With DFT (r2SCAN), we obtain for the (210) surface of TiIrSi in Pnma a work function Φ of 4.7 eV.

With DFT (r2SCAN), we obtain for a (114)-oriented surface of scheelite-type thulium orthovanadate a surface energy σ of 1.0 J/m^2.

Calculations on the (010) surface of Mg2Co5B4 in Pbam with DFT (r2SCAN) yield a surface energy σ of 1.9 J/m^2.

Calculations on Au4In3Pb3 in P3m1 with DFT (r2SCAN) yield a cell volume per atom of 25 Å³/atom.

Calculations on SrV$_{2}$O$_{5}$ in Pmmn, orthorhombic (temperature: 600) with Boltzmann equation in r²SCAN+U (remark: without scattering by spins) yield an average lattice thermal conductivity at 600 K from the Boltzmann transport equation with r2SCAN+U of 3.75 W m⁻¹ K⁻¹, a lowest directional κ$_{L}$ at 600 K (r2SCAN+U, phonon BTE) of 2.38 W m⁻¹ K⁻¹ and a lattice thermal conductivity anisotropy κ$_{max}$/κ$_{min}$ at 600 K (r2SCAN+U, BTE) of 2.11.

With r²SCAN+rVV10, we obtain for a (101)-oriented surface of AgMg$_{2}$GaS$_{4}$ in I$\bar{4}$2m, tetragonal a surface energy σ of 0.8 J/m^2.

With r²SCAN+DMFT at 600 K with J = 1.1 eV and a fixed double counting, we obtain for WFeB in Pnma, orthorhombic (j: 1.1, double counting: fixed, bands: r2scan, kelvin: 600) a relative resistivity variation (assumed scattering rate 1/τ → 0.1/τ) of 18 % and a paramagnetic DMFT electronic thermal conductivity at 600 K of 12.5 W m⁻¹ K⁻¹.

Calculations on BaAl3Si in I4mm with r²SCAN+rVV10 yield a cell volume per atom of 22 Å³/atom.

Calculations on SrGa4O7 in C2/c with hybrid DFT (HSE06) yield a Δn at 193 nm (HSE06 bands) of 0.018 and a refractive index n at 193 nm from the HSE06 band structure of 1.91.

Calculations on ThBN in Cmcm, orthorhombic with DFT (r2SCAN) yield a net spin moment of 0.0 μB/atom.

With r²SCAN+rVV10, we obtain for ordered Mg$_{0.5}$Hg$_{0.5}$Se in P$\bar{4}$m2, tetragonal a cell volume per atom of 27 Å³/atom.

Calculations on BaCuCl$_{3}$ in P2$_{1}$/c, monoclinic (temperature: 900, bands: hse06, doping: 19) with Boltzmann transport at a constant relaxation time (r²SCAN's bands fitted to HSE06's, with spin-orbit coupling) yield a Seebeck coefficient at 900 K and a hole concentration of 10¹⁹ cm⁻³ in the constant relaxation time approximation of 605 uV/K, a hole conductivity effective mass at 900 K and a carrier concentration of 10¹⁹ cm⁻³ of 26.97 mₑ, a hole Fermi-surface complexity factor (carrier density 10¹⁹ cm⁻³, T = 900 K) of 0.1, a (S²σ)_max for hole doping (CRTA, τ = 10 fs, T = 900 K) of 3.9 μW/(cm K²), a p-type PF_max (best axis, 900 K, τ = 10 fs) of 4.9 μW/(cm K²) and a p-type power factor anisotropy at 900 K (best-axis peak over worst-axis value at the same doping) of 2.3.

Calculations on CuZnW2O8 in P1 with an independent-particle absorption spectrum (r²SCAN+U) yield a theoretical maximum solar cell efficiency for a film 100 nm thick of 11.3 %.

With r²SCAN+rVV10, we obtain for ErNi2P2 in I4/mmm, no. 139 a bulk modulus B of 169 GPa.

With hybrid DFT (HSE06), we obtain for SrNdCrO$_{4}$ in I4mm, tetragonal (remark: 4f moments left out) a net spin moment of 0.0 μB/atom.

With r²SCAN with the coupling to phonons, we obtain for Nb9Mo7 in Pm-3m a linear specific heat coefficient γ$_{el}$ (r2SCAN, incl. any SOC correction) of 28.39 mJ/(mol K²).

Calculations on Sc4GeTe4 in P41 with r²SCAN+rVV10 yield an enthalpy of formation of -1.3 eV/atom.

With DFT (r2SCAN), we obtain for BeCdSn$_{2}$P$_{4}$ in I$\bar{4}$, tetragonal a theoretical density of 4.45 g/cm³, a decomposition energy (negative if stable) of 27 meV/atom and an energy of cohesion of 3.32 eV/atom.

Calculations on Pd$_{6}$Ag$_{5}$Ga in Immm, orthorhombic with DFT (r2SCAN) yield a net spin moment of 0.0 μB/atom.

Calculations on joséite-B (Bi$_{4}$Te$_{2}$S) with DFT (LDA) yield a shear elastic modulus of 25 GPa and a Young's modulus of elasticity of 63 GPa.

Calculations on iron monoboride in Cmcm, orthorhombic with r²SCAN+DMFT at 600 K with a fixed double counting yield a relative resistivity variation (assumed scattering rate 1/τ → 0.1/τ) of 22 % and a paramagnetic DMFT electronic thermal conductivity at 600 K of 14.2 W m⁻¹ K⁻¹.

Calculations on KCu(CO$_{3}$)F in Pmc2$_{1}$, orthorhombic with DFT (r2SCAN) yield an enthalpy of formation of -1.7 eV/atom.

Calculations on MgFeGe in P4/nmm with r²SCAN+rVV10 yield an enthalpy of formation of -0.2 eV/atom.

Calculations on rock-salt PbTe in Fm-3m with LAK yield a net spin moment of 0.0 μB/atom.